Calculated properties

rock-salt LaP in Fm-3m, temperature: 300, doping: 20
functional: a constant relaxation time in PBEsol with spin-orbit coupling
Seebeck coefficient at 300 K and an electron concentration of 10²⁰ cm⁻³ in the constant relaxation time approximation: -39 uV/K
S (p-type, 10²⁰ cm⁻³, 300 K, constant τ): -4 uV/K

hexagonal TiIrGa in P-62m
functional: r²SCAN
average volume per atom: 15.0 A^3/atom